Computed values

Tl2HgSnSe4 in I-42m / r²SCAN+rVV10 / density ρ 7.76 g/cm^3 / energy relative to competing phases -14 meV/atom / cohesive energy 2.90 eV atom⁻¹ [experiment: density 7.7871 g/cm³ (tetragonal, X-ray density)]
Ca3Ni2Sn7 in Cmmm / r²SCAN+rVV10 / density ρ 6.21 g/cm^3 / energy relative to competing phases 26 meV/atom / cohesive energy 3.84 eV atom⁻¹ / D(EF) 0.48 per eV per atom
O7Sb3V in P-1 / r²SCAN+rVV10 / density ρ 5.13 g/cm^3 / energy relative to competing phases 37 meV/atom / cohesive energy 4.81 eV atom⁻¹
AgCuSiTe4Zn in I-4 / r²SCAN / density ρ 5.72 g/cm^3 / energy relative to competing phases 0 meV/atom / cohesive energy 2.98 eV atom⁻¹
OS3Zn4 in P-43m / r²SCAN / density ρ 4.47 g/cm^3 / energy relative to competing phases 79 meV/atom / cohesive energy 3.27 eV atom⁻¹
As2ScTi3 in I4mm / r²SCAN+rVV10 / density ρ 5.60 g/cm^3 / energy relative to competing phases 15 meV/atom / cohesive energy 5.22 eV atom⁻¹ / D(EF) 0.57 per eV per atom
As3NbO8 in Pc / r²SCAN+rVV10 / density ρ 5.19 g/cm^3 / energy relative to competing phases 67 meV/atom / cohesive energy 4.93 eV atom⁻¹
Mg7O24Si8 in C2/m / r²SCAN / density ρ 2.86 g/cm^3 / energy relative to competing phases 50 meV/atom / cohesive energy 5.95 eV atom⁻¹